First-principles data

crystal	symmetry	method	result
Cs2WCl2F4	C2/m	r²SCAN+U+rVV10	avg. Bader vol. (Cs) 34.8 Å3; avg. Bader vol. (W) 11.8 Å3; avg. Bader vol. (Cl) 29.8 Å3; avg. Bader vol. (F) 16.6 Å3
Ac2AuAs2O	C2/m	DFT-r2SCAN	avg. Bader vol. (Ac) 24.0 Å3; avg. Bader vol. (Au) 26.8 Å3; avg. Bader vol. (As) 28.1 Å3; avg. Bader vol. (O) 15.3 Å3
Au7Bi2	R-3m	DFT-r2SCAN	avg. Bader vol. (Au) 20.1 Å3; avg. Bader vol. (Bi) 25.1 Å3
Ni2PdF8	C2/m, #12	r²SCAN+U	avg. Bader vol. (Ni) 8.8 Å3; avg. Bader vol. (Pd) 10.6 Å3; avg. Bader vol. (F) 12.4 Å3
Ca2AgF6	P4_2/mnm, #136	DFT-r2SCAN	avg. Bader vol. (Ag) 15.7 Å3; avg. Bader vol. (Ca) 12.0 Å3; avg. Bader vol. (F) 16.5 Å3
Li3V(HPO4)(PO4)(OH)	C2/m, #12	r²SCAN+U	avg. Bader vol. (Li) 3.4 Å3; avg. Bader vol. (V) 7.8 Å3; avg. Bader vol. (H) 1.5 Å3; avg. Bader vol. (P) 2.8 Å3; avg. Bader vol. (O) 15.8 Å3
MgPt12In3	P4/mmm, #123	DFT-r2SCAN	avg. Bader vol. (Mg) 4.9 Å3; avg. Bader vol. (Pt) 17.6 Å3; avg. Bader vol. (In) 12.7 Å3
Mg6Pd2Pt	P-3m1, #164	DFT-r2SCAN	avg. Bader vol. (Mg) 6.8 Å3; avg. Bader vol. (Pd) 41.1 Å3; avg. Bader vol. (Pt) 34.2 Å3
MgPdAuGa	Pmmm, #47	DFT-r2SCAN	avg. Bader vol. (Mg) 5.3 Å3; avg. Bader vol. (Pd) 20.5 Å3; avg. Bader vol. (Au) 23.5 Å3; avg. Bader vol. (Ga) 14.2 Å3
CaHAt2	P-1, #2	r²SCAN+rVV10	avg. Bader vol. (Ca) 15.2 Å3; avg. Bader vol. (H) 8.0 Å3; avg. Bader vol. (At) 58.3 Å3
SrZnCoF6	P-31c, #163	r²SCAN+U	avg. Bader vol. (Sr) 17.6 Å3; avg. Bader vol. (Zn) 8.5 Å3; avg. Bader vol. (Co) 9.2 Å3; avg. Bader vol. (F) 15.4 Å3
C4H4BaO6	P2_1/c, #14	r²SCAN+rVV10	avg. Bader vol. (Ba) 23.5 Å3; avg. Bader vol. (H) 3.6 Å3; avg. Bader vol. (C) 5.3 Å3; avg. Bader vol. (O) 15.0 Å3